According to r2SCAN ΔSCF on r2SCAN+rVV10 geometries, a C atom (in C6H18HfN3; bonded to 3 H and N; one of 6 alike) of the adsorbed product of the step O-H* + Hf(NMe2)4 → O-Hf(NMe2)3* + HNMe2 on hydroxyl-terminated hexagonal La2O3(0001) with a surface OH density of 10.0 nm⁻² (adsorbed at a surface density of 0.83 × 10¹⁴ per cm²) (remark: not checked against measurements; one of several forms of this termination; the surface is metastable, as it has a lower form; the product may have lower forms) has an initial-state contribution to the C 1s core-level shift relative to C bonded to 3 H and N in gas-phase Hf(NMe2)4 of -1.07 eV.